Simulation summary

Task: estimate the binary-encounter-Bethe (BEB) theory on Hartree-Fock orbitals with an ωB97M-V threshold result for gaseous AsN (name: arsenic mononitride) (remark: not checked against measurements).
Answer: electron-impact total ionization cross section (TICS) at 12 eV 0.237 Å² and electron-impact total ionization cross section (TICS) at 15 eV 1.19 Å²

Task: estimate the binary-encounter-Bethe (BEB) theory on G0W0 levels//ωB97X-D3(BJ) result for gaseous YCl3(C2H4) (name: trichloro(ethylene)yttrium) (remark: not checked against measurements).
Answer: electron-impact total ionization cross section (TICS) at 12 eV 0.302 Å², electron-impact total ionization cross section (TICS) at 15 eV 3.27 Å², electron-impact total ionization cross section (TICS) at 20 eV 8.00 Å², electron-impact total ionization cross section (TICS) at 30 eV 14.2 Å², electron-impact total ionization cross section (TICS) at 50 eV 19.1 Å² and electron-impact total ionization cross section (TICS) at 70 eV 19.8 Å²

Q: What does binary-encounter-Bethe (BEB) theory on G0W0 levels//ωB97X-D3(BJ) give for gaseous ZnMeBr (name: bromo(methyl)zinc) (remark: not checked against measurements)?
A: The electron-impact total ionization cross section (TICS) at 12 eV is 0.557 Å², the electron-impact total ionization cross section (TICS) at 15 eV is 1.99 Å², the electron-impact total ionization cross section (TICS) at 20 eV is 4.38 Å², the electron-impact total ionization cross section (TICS) at 30 eV is 7.58 Å², the electron-impact total ionization cross section (TICS) at 50 eV is 10.0 Å² and the electron-impact total ionization cross section (TICS) at 70 eV is 10.4 Å².

Q: What does binary-encounter-Bethe (BEB) theory on G0W0 levels//ωB97X-D3(BJ) give for gaseous PF2Cl (name: chlorodifluorophosphine) (remark: not checked against measurements)?
A: The electron-impact total ionization cross section (TICS) at 12 eV is 0.0508 Å², the electron-impact total ionization cross section (TICS) at 15 eV is 0.648 Å², the electron-impact total ionization cross section (TICS) at 20 eV is 2.11 Å², the electron-impact total ionization cross section (TICS) at 30 eV is 4.74 Å², the electron-impact total ionization cross section (TICS) at 50 eV is 7.23 Å² and the electron-impact total ionization cross section (TICS) at 70 eV is 8.01 Å².

Task: estimate the binary-encounter-Bethe (BEB) theory on G0W0 levels//ωB97X-D3(BJ) result for gaseous SiFBr3 (name: tribromofluorosilane) (remark: not checked against measurements).
Answer: electron-impact total ionization cross section (TICS) at 12 eV 0.264 Å², electron-impact total ionization cross section (TICS) at 15 eV 2.49 Å², electron-impact total ionization cross section (TICS) at 20 eV 6.24 Å², electron-impact total ionization cross section (TICS) at 30 eV 11.2 Å², electron-impact total ionization cross section (TICS) at 50 eV 14.9 Å² and electron-impact total ionization cross section (TICS) at 70 eV 15.4 Å²

Task: estimate the binary-encounter-Bethe (BEB) theory on G0W0 levels//ωB97X-D3(BJ) result for gaseous GaFBr2 (name: dibromofluorogallium) (remark: not checked against measurements).
Answer: electron-impact total ionization cross section (TICS) at 12 eV 0.145 Å², electron-impact total ionization cross section (TICS) at 15 eV 1.69 Å², electron-impact total ionization cross section (TICS) at 20 eV 4.43 Å², electron-impact total ionization cross section (TICS) at 30 eV 7.92 Å², electron-impact total ionization cross section (TICS) at 50 eV 10.7 Å² and electron-impact total ionization cross section (TICS) at 70 eV 11.3 Å²

Q: What does binary-encounter-Bethe (BEB) theory on G0W0 levels//ωB97X-D3(BJ) give for gaseous AlH3(OH2) (name: aquatrihydridoaluminium) (remark: not checked against measurements)?
A: The electron-impact total ionization cross section (TICS) at 12 eV is 0.500 Å², the electron-impact total ionization cross section (TICS) at 15 eV is 1.64 Å², the electron-impact total ionization cross section (TICS) at 20 eV is 3.38 Å², the electron-impact total ionization cross section (TICS) at 30 eV is 5.55 Å², the electron-impact total ionization cross section (TICS) at 50 eV is 6.94 Å² and the electron-impact total ionization cross section (TICS) at 70 eV is 7.05 Å².

Q: What does binary-encounter-Bethe (BEB) theory on G0W0 levels//ωB97X-D3(BJ) give for gaseous TaCl3(OiPr)2 (name: trichlorodiisopropoxotantalum) (remark: not checked against measurements)?
A: The electron-impact total ionization cross section (TICS) at 12 eV is 0.704 Å², the electron-impact total ionization cross section (TICS) at 15 eV is 4.38 Å², the electron-impact total ionization cross section (TICS) at 20 eV is 12.4 Å², the electron-impact total ionization cross section (TICS) at 30 eV is 23.9 Å², the electron-impact total ionization cross section (TICS) at 50 eV is 33.2 Å² and the electron-impact total ionization cross section (TICS) at 70 eV is 35.2 Å².

Q: What does binary-encounter-Bethe (BEB) theory on G0W0 levels//ωB97X-D3(BJ) give for gaseous B2(OH)4 (name: tetrahydroxydiboron) (remark: not checked against measurements)?
A: The electron-impact total ionization cross section (TICS) at 12 eV is 0.0645 Å², the electron-impact total ionization cross section (TICS) at 15 eV is 0.764 Å², the electron-impact total ionization cross section (TICS) at 20 eV is 2.83 Å², the electron-impact total ionization cross section (TICS) at 30 eV is 6.35 Å², the electron-impact total ionization cross section (TICS) at 50 eV is 9.78 Å² and the electron-impact total ionization cross section (TICS) at 70 eV is 10.9 Å².

Q: What does binary-encounter-Bethe (BEB) theory on G0W0 levels//ωB97X-D3(BJ) give for gaseous nBuOH (name: 1-butanol) (remark: not checked against measurements)?
A: The electron-impact total ionization cross section (TICS) at 12 eV is 0.119 Å², the electron-impact total ionization cross section (TICS) at 15 eV is 1.35 Å², the electron-impact total ionization cross section (TICS) at 20 eV is 4.30 Å², the electron-impact total ionization cross section (TICS) at 30 eV is 8.86 Å², the electron-impact total ionization cross section (TICS) at 50 eV is 12.7 Å² and the electron-impact total ionization cross section (TICS) at 70 eV is 13.7 Å².

Q: What does binary-encounter-Bethe (BEB) theory on Hartree-Fock orbitals with an ωB97M-V threshold give for gaseous SnCl3(OCH2CF3) (name: trichloro(2,2,2-trifluoroethoxo)tin) (remark: not checked against measurements)?
A: The electron-impact total ionization cross section (TICS) at 12 eV is 0.0544 Å² and the electron-impact total ionization cross section (TICS) at 15 eV is 1.08 Å².

Task: estimate the binary-encounter-Bethe (BEB) theory on G0W0 levels//ωB97X-D3(BJ) result for gaseous SnH3Br (name: bromotrihydridotin) (remark: not checked against measurements).
Answer: electron-impact total ionization cross section (TICS) at 12 eV 0.422 Å², electron-impact total ionization cross section (TICS) at 15 eV 2.18 Å², electron-impact total ionization cross section (TICS) at 20 eV 4.83 Å², electron-impact total ionization cross section (TICS) at 30 eV 7.95 Å², electron-impact total ionization cross section (TICS) at 50 eV 9.71 Å² and electron-impact total ionization cross section (TICS) at 70 eV 9.63 Å²